Computed values

Q: What does HISS give for a CdAs₂(110) slab (Pna2₁) (d_slab = 9.9 Å) (remark: doubtful: it includes the strain energy of another functional's geometry)?
A: The surface energy γ is 0.48 J/m2.

Task: estimate the r²SCAN result for the (100) surface of WFePt2 (I4/mmm) (3.8 Å film).
Answer: computed electronic band gap 0.00 eV

Task: estimate the HSE06 result for Ge substituting for Nb in cubic perovskite BaNbO3 (Pm-3m) (1 in 8) (remark: doubtful).
Answer: energy of substitution 4.20 eV

Task: estimate the HSE12s result for a MgLa₂(100) slab (Cmcm) (d_slab = 5.7 Å).
Answer: computed electronic band gap 0.00 eV

Q: What does PET-OMat-S+D3(BJ) (machine-learned potential) give for BiSbSSe₂ (Cm)?
A: The enthalpy of formation is -0.35 eV atom⁻¹.

Task: estimate the r2SCAN+D3(BJ)-ATM result for Ti₃B₃N (Cmcm).
Answer: density of states within about 0.4 eV of the Fermi energy 0.307 states/eV per atom

Q: What does MACE-MPA-0 (machine-learned potential) give for Ag substituting for Ge in L12 Ni3Ge (Pm-3m) (1 in 8)?
A: The energy of substitution is 2.01 eV.

Task: estimate the r2SCAN+D3(BJ)-ATM result for Au substituting for Zr in orthorhombic CaZrO3 (Pnma) (1 in 8).
Answer: computed largest energy gap near the Fermi level 1.529 eV and computed energy gap between occupied and unoccupied states 0.236 eV

Q: What does HSE06+D3(BJ) give for the Pt_Zr× defect in ZrPtSSe₃ (Pm) (calculated in a cell of 24 atoms)?
A: The computed largest energy gap near the Fermi level is 0.907 eV and the computed energy gap between occupied and unoccupied states is 0.907 eV.

Q: What does SOGGA11 give for the Hᵢ× defect in Nb₁₄MoIn (P4/mmm) (32-site supercell, all Δμ = 0 relative to the elemental phases) (remark: doubtful: it includes the strain energy of another functional's geometry)?
A: The formation energy is -0.36 eV.

Task: estimate the MS-B86bl result for In₄GaB₃Sb₈ (P3m1) (remark: doubtful: the cell isn't fully relaxed).
Answer: mixing enthalpy with respect to P3m1 InBSb₂ and P3m1 InGaSb₂ 2.451 meV atom⁻¹

Task: estimate the LDA result for the Fᵢ× defect in Mg₆CdZnO₈ (C2/m) (calculated in a cell of 32 atoms).
Answer: net spin magnetic moment per cell 1 Bohr magnetons and maximum site-projected spin moment 0.445 Bohr magnetons

Task: estimate the LDA result for a (110) slab of Zr₂TiCu (thickness ≈ 11 Å, Au substituted for the outermost Cu).
Answer: E_vac − E_F 4.21 eV

Q: What does PBEsol give for the V_In× defect (next to 12 Cu and 4 In) in Cu₈In₃Sn (P3m1) (calculated in a cell of 36 atoms)?
A: The density of states within about 0.4 eV of the Fermi energy is 0.287 states/eV per atom.

Task: estimate the HSE06+D3 result for a sheet of Hf4SnS10 (C2/m) (1 layer).
Answer: computed minimum vertical band gap 2.265 eV

Task: estimate the r²SCAN result for CuMo₇N₈ (Aem2) (intermediate pair configuration) (remark: doubtful: the cells may differ in a second way, such as a distortion that only some of them made, so their differences needn't come from the stated change).
Answer: density of states within about 0.4 eV of the Fermi energy 0.358 states/eV per atom